DFT results

Compound & Case & Theory & Remark & Result \\
\hline
reaction of Ir(CH2CHCH2)3(g) with 9 HCOOH(g) to give Ir(s), 18 CO(g) and 33/2 H2(g) & - & ωB97M-V with measured sublimation enthalpies & this method missed its lab check & change in enthalpy on reaction, ΔH, at 298 K 13.06 eV \\
amorphous phase of In-Ga-Zn-O with 4:1:1 cation stoichiometry & In atom (bonded to 5 O and 1 H; to 5 O without the defect; 2.23 Å from the defect) at an O vacancy holding two H (charge 0; as two H on metals; the missing O was bonded to 4 In; nearest metals In at 2.2 Å, In at 2.2 Å, In at 2.2 Å, In at 2.3 Å and In at 3.7 Å) & r²SCAN & not checked against measurements; a learned potential made the glass; includes a lasting rearrangement of the glass; with the core hole its sign may differ & initial-state In 1s core-level binding energy shift relative to the In average in the defect-free film -0.28 eV; defect-induced initial-state shift in the In 1s binding energy of the same atom -0.14 eV \\
amorphous indium-gallium oxide (3:1 In:Ga) & In atom (neighbours O at 2.07, 2.09, 2.11, 2.13 and 2.36 Å; nearest metal In at 3.26 Å; 1.96 Å from the defect) at an O vacancy holding one H (charge 0; as H on metal; the missing O was bonded to 4 In; nearest metals In at 1.9 Å, In at 2.0 Å, In at 2.4 Å, In at 3.8 Å and In at 3.8 Å) & HSE06 on r²SCAN geometries & not checked against measurements; a learned potential made the glass; it may ionize in a larger cell; this method's Ga and In couplings were 30 to 70% too small in two measured radicals; the isotropic part lacks core polarization; this form is never the stable one in HSE06 & isotropic hyperfine constant A_iso of ¹¹⁵In 487 MHz; ¹¹⁵In hyperfine coupling tensor principal component (smallest in magnitude) 466 MHz; ¹¹⁵In hyperfine coupling tensor principal component (intermediate in magnitude) 470 MHz; largest-magnitude principal value of the ¹¹⁵In hyperfine tensor 526 MHz \\
t-zirconium oxide & silicon at the zirconium position & HSE06 & this charge state isn't settled & shortest Si–O separation, defect charge +4 1.66 Å; off-center displacement of Si (charge state +4) 0.86 Å; shortest Si–O separation, defect charge +3 1.66 Å; off-center displacement of Si (charge state +3) 0.79 Å; shortest Si–O separation, defect charge 0 1.68 Å; off-center displacement of Si (charge state 0) 0.00 Å \\
C6H10N3O2⁺ cation in water & singlet, protonated at amine N and ring N ×2; ligand, in any protonation state: L-histidinate & B3LYP-D4/C-PCM with no outer waters & - & length of the N–H bond to the most positive H atom 1.021 Å; zero-point vibrational energy (ZPVE) 460.3 kJ/mol \\
gas-phase reaction Si(CH3)3(N(CH3)2) + C6H5OH → Si(CH3)3(OC6H5) + HN(CH3)2 & second reactant: a molecular model of a phenolic hydroxyl; surface modeled: an oxidised carbon mask, or a resist & ωB97X-D3(BJ) & - & length of the first reactant's silicon–nitrogen bond undergoing reaction 1.74 Å; Mayer bond order of the reacting Si-N bond in the first reactant 1.07; atomic charge of Si in the first reactant from Hirshfeld population analysis 0.41 e; H–O interatomic distance for the bond undergoing reaction in the second reactant 0.96 Å; H-O Mayer BO (reacting bond, reactant 2) 0.96 \\
single CH4 molecule on freestanding graphene with a pore formed by removing two fused rings (ten carbons) and capping each of the 8 edge atoms with one H & - & rev-vdW-DF2 on r²SCAN+rVV10 geometries & r2SCAN+rVV10 missed its lab check on the few such cases measured & adsorption energy E_ads in the physisorbed state (negative when bound) -0.132 eV \\
clean Cu(111) & surface Cu atom (bonded to 9 Cu, and to I of the adsorbate; level with the adsorbate-free surface's top heavy atom; one of 2 alike) beside intact adsorbed EtI, areal coverage of 1.14 per square nanometer & RPBE ΔSCF on r²SCAN+rVV10 geometries & its lab check passed, but had no case like this & Cu 2p3/2 binding energy (referenced to the Fermi level, calibrated to one measured line) 932.70 eV; ΔEB(Cu 2p3/2) relative to the substrate line -0.11 eV \\
clean, unfunctionalized surface of amorphous HfO2 & MoCl5 adsorbed on a full inhibitor layer of aniline (bound by aniline → C6H6N* + H*; 1.7 per nm²), A = 1.19 nm² per cell & r²SCAN+rVV10 & not checked against measurements; includes a rearrangement of the surface; one patch of a glass that a learned potential made & adsorption energy of the intact molecule, negative when bound -2.60 eV \\
AlH2(Me-amd) adsorbed on Al-terminated θ-CuAl2(001) & Me-amd: N,N'-dimethylacetamidinate & r²SCAN+rVV10//rev-vdW-DF2 & the same calculation in rev-vdW-DF2 missed its lab check & adsorption energy E_ads (negative = bound) -2.58 eV; formation energy w.r.t. Al(s) + CH4(g) + NH3(g) + H2(g) 2.18 eV \\
interstitial-type H defect near the boundary of non-crystalline SiO2 on non-crystalline InGaZnO4 & distance to interface 2 = 4.0 Å, in a-InGaZnO4, CN(O) = 1 at q = +1, CN(Ga) = 1 at q = -1 & HISS & one site in one model; one charge is only metastable; its depth differs with its charge; the same calculation in HSE06 missed its lab check & E(+1/0) − EV, with EV of amorphous InGaZnO4 6.58 eV \\
Ru(0001), with a quarter layer of O in hcp hollows (2×2) & C atom (bonded to 3 H and Si; C-Si 1.90 Å) of intact adsorbed SiMe4, coverage 0.99 per nm² & r²SCAN ΔSCF on r²SCAN+rVV10 geometries & its lab check passed, but had no case like this & C 1s binding energy (referenced to the Fermi level, calibrated to one measured line) 283.46 eV \\